Computed values

At the PBEsol+DMFT level, Ni2Cu4Au in P-1 shows a largest persistent d-electron local moment in the paramagnet of 0.191 μ_B, a largest instantaneous d-shell moment m_inst of 0.982 μ_B and a mass enhancement m*/m of 1.629. According to PBEsol+DMFT, Fe2As2O7 in P21/c has a largest persistent d-electron local moment in the paramagnet of 3.842 μ_B and a largest instantaneous d-shell moment m_inst of 3.866 μ_B. At the PBEsol+DMFT level, GaCo3 in Cmcm (in the Co3Si lattice) shows a largest persistent d-electron local moment in the paramagnet of 0.871 μ_B, a largest instantaneous d-shell moment m_inst of 1.616 μ_B and a mass enhancement m*/m of 2.093. At the PBEsol+DMFT level, GaPd8Fe2 in C2/m shows a largest persistent d-electron local moment in the paramagnet of 2.941 μ_B and a largest instantaneous d-shell moment m_inst of 3.054 μ_B.